First-principles data

At the WC level, NbV2C3 (Immm) (remark: doubtful: it includes the strain energy of another functional's geometry) shows an excess enthalpy over a mechanical mixture of Fm-3m NbC and Fm-3m VC of 58.77 meV atom⁻¹.